Relaxed structures from a DFT study of Mo(cyclo[CCHCHCHCHCH])(C6H6) adsorbed on Mo(110) precovered with 11.4 O per nm²

They can include metastable forms and reference structures, such as a clean host or a free molecule. Learned potentials proposed many of the starting structures, and made any amorphous part.

A slab (C12H11Mo101O20), relaxed in rev-vdW-DF2 with the first 50 atoms held:
144
Lattice="13.6343 0 0 -4.5448 12.8545 0 0 0 25" pbc="T T F"
Mo 0 0 6
Mo 2.727 0 6
Mo 5.454 0 6
Mo 8.181 0 6
Mo 10.907 0 6
Mo -0.909 2.571 6
Mo 1.818 2.571 6
Mo 4.545 2.571 6
Mo 7.272 2.571 6
Mo 9.998 2.571 6
Mo -1.818 5.142 6
Mo 0.909 5.142 6
Mo 3.636 5.142 6
Mo 6.363 5.142 6
Mo 9.089 5.142 6
Mo -2.727 7.713 6
Mo 0 7.713 6
Mo 2.727 7.713 6
Mo 5.454 7.713 6
Mo 8.181 7.713 6
Mo -3.636 10.284 6
Mo -0.909 10.284 6
Mo 1.818 10.284 6
Mo 4.545 10.284 6
Mo 7.272 10.284 6
Mo 0.909 1.286 8.226
Mo 3.636 1.286 8.226
Mo 6.363 1.286 8.226
Mo 9.089 1.286 8.226
Mo 11.816 1.286 8.226
Mo 0 3.856 8.226
Mo 2.727 3.856 8.226
Mo 5.454 3.856 8.226
Mo 8.181 3.856 8.226
Mo 10.907 3.856 8.226
Mo -0.909 6.427 8.226
Mo 1.818 6.427 8.226
Mo 4.545 6.427 8.226
Mo 7.272 6.427 8.226
Mo 9.999 6.427 8.226
Mo -1.818 8.998 8.226
Mo 0.909 8.998 8.226
Mo 3.636 8.998 8.226
Mo 6.363 8.998 8.226
Mo 9.089 8.998 8.226
Mo -2.727 11.569 8.226
Mo 0 11.569 8.226
Mo 2.727 11.569 8.226
Mo 5.454 11.569 8.226
Mo 8.181 11.569 8.226
Mo 10.86 0.048 10.446
Mo 13.614 0.024 10.449
Mo 1.812 2.557 10.45
Mo 7.224 2.607 10.449
Mo 6.332 5.19 10.444
Mo 9.058 5.219 10.436
Mo 5.453 7.756 10.406
Mo 8.162 7.809 10.408
Mo -0.918 10.273 10.446
Mo 4.551 10.292 10.438
Mo 7.24 10.381 10.448
Mo -1.824 12.845 10.45
Mo 8.16 0 10.46
Mo 4.573 2.54 10.527
Mo 9.922 2.614 10.473
Mo 12.679 2.59 10.466
Mo 0.887 5.123 10.452
Mo 3.657 5.109 10.511
Mo 11.773 5.175 10.467
Mo -0.01 7.699 10.457
Mo 2.759 7.672 10.506
Mo 10.874 7.75 10.46
Mo 1.837 10.242 10.463
Mo 9.967 10.321 10.465
Mo 0.919 12.815 10.469
Mo 7.157 6.764 12.532
Mo 8.993 1.451 12.626
Mo 11.722 1.459 12.635
Mo 8.07 4.219 12.583
Mo 2.753 11.306 12.647
Mo 3.539 1.177 12.719
Mo 0.811 1.366 12.688
Mo 2.609 3.737 12.699
Mo -0.136 3.923 12.71
Mo 10.767 4.051 12.704
Mo 1.703 6.309 12.696
Mo -1.048 6.495 12.715
Mo 9.837 6.652 12.704
Mo 0.824 8.89 12.678
Mo -1.92 9.058 12.685
Mo 8.976 9.235 12.693
Mo 6.366 9.273 12.656
Mo -0.099 11.454 12.688
Mo -2.806 11.65 12.688
Mo 8.088 11.825 12.744
Mo 6.326 0.926 12.756
Mo 3.766 8.625 12.814
Mo 5.412 11.706 12.761
Mo 4.594 5.961 12.902
Mo 5.534 3.422 12.965
O 7.407 2.485 13.629
O 5.486 7.688 13.592
O 6.437 5.16 13.664
O 10.368 2.4 13.808
O 2.397 9.616 13.795
O 2.24 2.123 13.918
O -0.53 2.271 13.885
O 1.316 4.693 13.901
O -1.437 4.875 13.907
O 9.433 5.05 13.881
O 3.173 6.952 13.913
O 0.425 7.278 13.895
O -2.383 7.461 13.907
O -0.457 9.832 13.896
O -3.218 10.025 13.867
O 1.42 12.167 13.883
O -1.373 12.405 13.918
O -4.115 12.608 13.908
O 4.97 1.815 14.006
O 4.06 4.356 13.979
Mo 6.841 10.623 14.823
C 5.231 12.093 15.116
H 3.564 10.69 15.243
H 9.254 8.488 15.314
H 11.239 0.823 15.439
C 3.932 11.677 15.522
C 10.233 0.469 15.67
H 6.936 7.586 15.651
C 8.488 9.108 15.785
H 9.768 10.865 15.915
C 7.19 8.589 15.992
C 8.797 10.44 16.16
C 3.12 12.467 16.341
C 9.445 1.237 16.519
H 2.11 12.129 16.581
C 6.233 9.356 16.713
C 8.145 0.824 16.834
H 9.835 2.18 16.906
H 5.232 8.955 16.881
C 7.846 11.191 16.895
C 6.59 10.625 17.216
H 8.083 12.211 17.199
H 7.512 1.446 17.469
H 5.853 11.218 17.757
